- cobalt (Co) in Fm-3m, #225, under [100] uniaxial tensile stress: DFT (PBEsol) (remark: past the first instability in PBEsol) length of the most stretched Co–Co bond at 15% tensile strain 2.600 Å, length of the most stretched Co–Co bond at 17.5% tensile strain 2.629 Å, length of the most stretched Co–Co bond at 20% tensile strain 2.660 Å, length of the most stretched Co–Co bond at 22.5% tensile strain 2.690 Å, length of the most stretched Co–Co bond at 25% tensile strain 2.720 Å, length of the most stretched Co–Co bond at 27.5% tensile strain 2.752 Å